We ran transition-state theory on optB88-vdW//r2SCAN+rVV10 on the reaction Ru(acac)2(CO)2 → Ru(acac)2(CO)* + CO (Ru(acac)2(CO)2 = bis(acetylacetonato)dicarbonylruthenium) on hydroxylated ZrO2(-111) in the monoclinic phase, with 4.5 bridging OH/nm² (1.33 nm² surface unit cell, gas-phase pressure of 10 Pa) (remark: r2SCAN+rVV10 missed its lab check on sticking probabilities; crowded by its periodic images; includes a rearrangement of the surface; the adsorbed molecule has a nearly broken bond; with estimated vibrations) and found that its log10 of the rate constant of the reaction from the adsorbed state in s⁻¹ (250 °C) is -11.5. We ran transition-state theory on rev-vdW-DF2//r2SCAN+rVV10 on the reaction Ru(EtCp)* + H2 → RuH* + EtCpH on amorphous Si3N4 with 4.3 NH2 and 4.3 NH per nm², carrying the product of N-H* + Ru(EtCp)(NC4H4) → N-Ru(EtCp)* + pyrrole (1.16 nm² cell, gas at 10 Pa) (remark: not checked against measurements; a lower path may exist; its edge-sharing tetrahedra may be unusually reactive; one patch of a glass that a learned potential made; the precursor's own reaction is doubtful; the saddle covers only part of the step; the slab has a lower form; with estimated vibrations) and found that its log10 of the rate constant of the reaction from the adsorbed state in s⁻¹ (250 °C) is 2.1. We ran transition-state theory on HSE06-D3(BJ)//r2SCAN+rVV10 on the reaction [C5H7O2]* + HfCpCl3 → Cl* + [C5H7O2]Hf(C5H5)Cl2* (HfCpCl3 = trichloro(cyclopentadienyl)hafnium) at a full inhibitor layer of acetylacetone (enol) (bound by Hacac + OH* → C5H7O2* + H2O; 3.3 per nm²), less one molecule per cell, on a-HfO2 slab with 6.7 surface OH per nm² (1.19 nm² surface unit cell, gas-phase pressure of 10 Pa) (remark: not checked against measurements; a higher saddle may lie on the way; an unconfirmed saddle; one patch of a glass that a learned potential made; with estimated vibrations) and found that its log10 of the rate constant of the reaction from the adsorbed state in s⁻¹ (250 °C) is 2.7. When the reaction [C6H6N]* + GaMe3 → Me* + [C6H6N]GaMe2 (GaMe3 = trimethylgallium) at a full inhibitor layer of aniline (bound by aniline → C6H6N* + ½ H2; 4.5 per nm²) on bare TiN(100) slab (1.78 nm² surface unit cell, gas-phase pressure of 10 Pa) is calculated with transition-state theory on rev-vdW-DF2//r2SCAN+rVV10 (remark: not checked against measurements; a higher saddle may lie on the way; from a constrained structure, not a true saddle; with estimated vibrations), the log10 of the rate constant of the reaction from the adsorbed state in s⁻¹ (250 °C) is -13.9. We ran transition-state theory on optB88-vdW//r2SCAN+rVV10 on the reaction [C4H9Si]H* + Hf(NMe2)4 → [C4H9Si]Hf(NMe2)3* + HNMe2 (Hf(NMe2)4 = tetrakis(dimethylamido)hafnium) at a full inhibitor layer of butylsilane (bound by SiH3(nBu) → SiC4H10* + H2; 6.3 per nm²), less one molecule per cell, on clean ruthenium (0001) surface (1.57 nm² surface unit cell, gas-phase pressure of 10 Pa) (remark: not checked against measurements; from a constrained structure, not a true saddle; the reference layer relaxed to a lower form; with estimated vibrations) and found that its log10 of the rate constant of the reaction from the adsorbed state in s⁻¹ (250 °C) is -69.4. We ran transition-state theory on rev-vdW-DF2//r2SCAN+rVV10 on the reaction MoCl5 → MoCl4* + Cl* at a full inhibitor layer of phenol (bound by phenol → C6H5O* + ½ H2; 2.7 per nm²), less one molecule per cell, on clean tungsten (110) surface (1.48 nm² surface unit cell, gas-phase pressure of 10 Pa) (remark: not checked against measurements; with estimated vibrations) and found that its log10 of the rate constant of the reaction from the adsorbed state in s⁻¹ (400 °C) is 11.8. We ran transition-state theory on rev-vdW-DF2//r2SCAN+rVV10 on the reaction Ru(tmm)(CO)3 → Ru(tmm)(CO)2* + CO* (Ru(tmm)(CO)3 = tricarbonyl(trimethylenemethane)ruthenium) at a full inhibitor layer of CF3COOH (bound by CF3COOH → C2O2F3* + ½ H2; 6.1 per nm²) on clean copper (111) surface (1.48 nm² surface unit cell, gas-phase pressure of 10 Pa) (remark: not checked against measurements; a surface atom is drawn up, over an unknown barrier; an unconfirmed saddle; with estimated vibrations) and found that its log10 of the rate constant of the reaction from the adsorbed state in s⁻¹ (250 °C) is -6.9. When the reaction RuCpEt(CO)2 → Ru(C5H5)Et(CO)* + CO (RuCpEt(CO)2 = dicarbonyl(cyclopentadienyl)(ethyl)ruthenium) at a full inhibitor layer of bis(dimethylamino)dimethylsilane (bound by SiMe2(NMe2)2 + H* → SiC4H12N* + C2H7N; 2.1 per nm²), less one molecule per cell, on amorphous SiO2 with 4.1 OH per nm² (1.45 nm² cell, gas at 10 Pa) is calculated with transition-state theory on rev-vdW-DF2//r2SCAN+rVV10 (remark: not checked against measurements; from a constrained structure, not a true saddle; one patch of a glass that a learned potential made; the reference layer relaxed to a lower form; the slab has a lower form; with estimated vibrations), the log10 of the rate constant of the reaction from the adsorbed state in s⁻¹ (250 °C) is -12.7. When the reaction O-H* + GaCl3 → O-GaCl2* + HCl on a-Al2O3 slab with 7.2 surface OH per nm² (1.11 nm² surface unit cell, gas-phase pressure of 10 Pa) is calculated with transition-state theory on r2SCAN+rVV10 (remark: this method missed its lab check on sticking probabilities; includes a surface proton's move; one patch of a glass that a learned potential made; other bonds change too; the saddle covers only part of the step; the slab has a lower form), the log10 of the rate constant of the reaction from the adsorbed state in s⁻¹ (250 °C) is 0.3. When the reaction C6H11* + H2 → C6H12 + H* at a full inhibitor layer of 3-hexyne (bound by hexyne + H* → C6H11*; 2.7 per nm²) on a-WO3 with 4.1 OH/nm² (W native oxide model) (1.46 nm² surface unit cell, gas-phase pressure of 10 Pa) is calculated with transition-state theory on HSE06-D3(BJ)//r2SCAN+rVV10 (remark: r2SCAN+rVV10 missed its lab check on layers' densities and losses; an approximate top, which may be no true saddle; one patch of a glass that a learned potential made; with estimated vibrations), the log10 of the rate constant of the reaction from the adsorbed state in s⁻¹ (250 °C) is -13.9. When the reaction HfCl4 → HfCl3* + Cl* at a full inhibitor layer of (dimethylamino)trimethylsilane (bound by SiMe3(NMe2) + H* → SiC3H9* + C2H7N; 2.8 per nm²) on wurtzite CoO(0001) with 5.7 bridging OH per nm² (a model of cobalt's native oxide) (1.40 nm² cell, gas at 10 Pa) is calculated with transition-state theory on rev-vdW-DF2//r2SCAN+rVV10 (remark: not checked against measurements; this method nearly closes the oxide's gap; with estimated vibrations), the log10 of the rate constant of the reaction from the adsorbed state in s⁻¹ (250 °C) is -3.9. When the reaction Hf(NEtMe)4 → Hf(NEtMe)3* + NEtMe* (with further changes of bonds; Hf(NEtMe)4 = tetrakis(ethylmethylamido)hafnium) on bare NiSi(010), in the setting Pnma, whose b is the shortest axis (2.26 nm² cell, gas at 10 Pa) is calculated with transition-state theory on optB88-vdW//r2SCAN+rVV10 (remark: r2SCAN+rVV10 missed its lab check on sticking probabilities; other bonds change too; the saddle may be that of another motion; the slab has a lower form; with estimated vibrations), the log10 of the rate constant of the reaction from the adsorbed state in s⁻¹ (250 °C) is 1.5. We ran transition-state theory on rev-vdW-DF2//r2SCAN+rVV10 on the reaction O-[C3H9Si]* + Ru(EtCp)2 → O-Ru(EtCp)* + [C3H9Si]EtCp (Ru(EtCp)2 = bis(ethylcyclopentadienyl)ruthenium) at a full inhibitor layer of (dimethylamino)trimethylsilane (bound by SiMe3(NMe2) + H* → SiC3H9* + C2H7N; 2.5 per nm²), less one molecule per cell, on amorphous RuO2 film on Ru(0001) bearing 3.8 OH/nm² (model of the native oxide on Ru) (1.57 nm² surface unit cell, gas-phase pressure of 10 Pa) (remark: not checked against measurements; a structure isn't fully relaxed; from a constrained structure, not a true saddle; its electronic state is in doubt; one patch of a glass that a learned potential made; other bonds change too; with estimated vibrations) and found that its log10 of the rate constant of the reaction from the adsorbed state in s⁻¹ (250 °C) is -20.9. When the reaction [C6H13S]* + MoO2Cl2 → Cl* + [C6H13S]MoO2Cl* at a full inhibitor layer of hexanethiol (bound by HexSH → C6H13S* + ½ H2; 5.9 per nm²), less one molecule per cell, on clean molybdenum (110) surface (1.54 nm² surface unit cell, gas-phase pressure of 10 Pa) is calculated with transition-state theory on rev-vdW-DF2//r2SCAN+rVV10 (remark: not checked against measurements; from a constrained structure, not a true saddle; the adsorbed precursor is ionized, so this holds only at about one per cell; the reference layer relaxed to a lower form; the top may be a constrained point on the way into the layer; with estimated vibrations), the log10 of the rate constant of the reaction from the adsorbed state in s⁻¹ (400 °C) is 3.2. We ran transition-state theory on HSE06-D3(BJ)//r2SCAN+rVV10 on the reaction Ru(tmm)(CO)3 → Ru(tmm)(CO)2* + CO (Ru(tmm)(CO)3 = tricarbonyl(trimethylenemethane)ruthenium) at a full inhibitor layer of (dimethylamino)trimethylsilane (bound by SiMe3(NMe2) + H* → SiC3H9* + C2H7N; 2.8 per nm²), less one molecule per cell, on wurtzite-phase ZnO(0001) hydroxylated to a coverage of 5.6 bridge-bonded OH per nm² (1.44 nm² surface unit cell, gas-phase pressure of 10 Pa) (remark: not checked against measurements; from a constrained structure, not a true saddle; the polar slab has an unscreened field; with estimated vibrations) and found that its log10 of the rate constant of the reaction from the adsorbed state in s⁻¹ (250 °C) is -5.1.